First-principles data

Crystal	Space group	System	Theory	Remark	Result
K2SrZn2S4	C2/m, No. 12	(010) surface plane, 4.0 Å thick	r2SCAN meta-GGA	-	calculated smallest direct gap 3.009 eV
Y2FePt3Ge4	P-4m2, No. 115	Y_Pt^{×} (4-fold site), simulation box of 30 atoms	GGA-PBEsol	-	mean outward shift of the defect site's first shell of neighbours 0.202 Å; largest shift of a host atom 0.225 Å
MgHgZn2S4	R3m, No. 160	-	PET-OMat-S (machine-learned potential)	-	volume 22.5 Å³ per atom
Ti4CuAl5	P3m1	Zn substituting for Al (site 4 of 5), 1 in 20	DFT-LDA	-	density of states within about 0.4 eV of the Fermi level 0.819 states/eV per atom
FeRu2Sn3	Imma, No. 74	-	optB86b-vdW	-	density of states within about 0.4 eV of the Fermi level 0.662 states/eV per atom; spin polarisation near the Fermi level -32.61 %; largest spin moment on one atom 2.503 μB
TaNbW2Co12	Pmm2, No. 25	Va_W^{×} (site 2 of 2), simulation box of 32 atoms	TM	-	density of states within about 0.4 eV of the Fermi level 0.936 states/eV per atom; spin polarisation near the Fermi level -34.24 %; net spin moment of the cell 16.8 μB; largest spin moment on one atom 1.219 μB
Sc3FeRu2Si3	Amm2, No. 38	-	WC	-	density of states within about 0.4 eV of the Fermi level 0.412 states/eV per atom; spin polarisation near the Fermi level -1.48 %; largest spin moment on one atom 0.487 μB
BaAg2TiF8	P2/m, No. 10	In_Ti, on 1 of 4 sublattice sites	r2SCAN meta-GGA	-	net spin moment of the cell 1 μB; largest spin moment on one atom 0.136 μB
AgBi2SbTe4	I4/mmm, No. 139	-	OFR2	doubtful: it includes the strain energy of another functional's geometry	energy of mixing from AgSb3Te4 and AgBi3Te4 in the I4/mmm structure 7.552 meV/atom
Sr2UCu2S5	C2/m, No. 12	(010) surface plane, 7.8 Å thick	HSE06 hybrid DFT	doubtful: it includes the strain energy of another functional's geometry	surface energy 0.79 J/m²
Li7AuN2	Cmmm, No. 65	Va_N^{×}, 40-site supercell, all Δμ = 0 relative to the elemental phases	SevenNet-0 (machine-learned potential)	-	defect formation energy 1.67 eV
PdBiTe	P213	neutral H interstitial, 24-atom cell, from the pure elements	r2SCAN meta-GGA	-	defect formation energy 0.62 eV
Fe4Ir	I4/m, No. 87	-	PET-OMat-S (machine-learned potential)	-	volume 12.4 Å³ per atom
RbGaPH	P3m1, No. 156	(11-20) surface plane, 3.9 Å thick	GGA-PBEsol	-	ionization potential 3.52 eV
SrCu2O3	Cmmm, No. 65	Bi_Sr, on 1 of 6 sublattice sites	r2SCAN meta-GGA	-	lattice constant a 3.948 Å; lattice constant b 11.48 Å; lattice constant c 3.471 Å; mean distance from the doped site to its 8 nearest neighbours 2.533 Å; change in volume per atom -0.639 %
Ti3PdNi2	P4/mmm, No. 123	(110) surface plane, 7.9 Å thick	PET-OMat-S (machine-learned potential)	-	surface energy 1.59 J/m²
Ir2Rh3Pt2	C2/m, No. 12	-	HSE06 hybrid DFT	-	density of states within about 0.4 eV of the Fermi level 0.929 states/eV per atom
Co3Pt4Cu	P4/mmm, No. 123	(110) surface plane, 5.7 Å thick	r2SCAN+rVV10	-	work function 5.18 eV
KIO2F2 (potassium difluorodioxoiodate)	Pca2_1	iodine-site iridium, substituted fraction x = 1/4	DFT-LDA	doubtful: the moment doesn't fit the electron count, so bands are partly filled on this k-mesh	net spin moment of the cell 0.635 μB; largest spin moment on one atom 0.302 μB
LaCu2F6	C2/m	(010) surface, 4.1 Å film	GGA-PBEsol	-	surface energy 0.31 J/m²
ScV2Ga4	I4/mmm, No. 139	Ga_V^{×}, simulation box of 28 atoms	GGA-PBEsol	-	density of states within about 0.4 eV of the Fermi level 0.569 states/eV per atom; spin polarisation near the Fermi level -3.70 %; net spin moment of the cell 0.917 μB; largest spin moment on one atom 0.410 μB
MnFe5Ni6	P4/mmm, No. 123	-	r2SCAN meta-GGA	-	density of states within about 0.4 eV of the Fermi level 0.578 states/eV per atom; spin polarisation near the Fermi level -46.43 %; largest spin moment on one atom 3.428 μB
Mg2CdZnO4	P3m1, No. 156	(11-20) surface plane, 5.0 Å thick	HSE06 hybrid DFT	-	calculated band gap 3.10 eV
Ga4N3P	I-42m, No. 121	-	DD-RSH-CAM	-	calculated widest gap near the Fermi level 1.756 eV; calculated gap between filled and empty levels 1.756 eV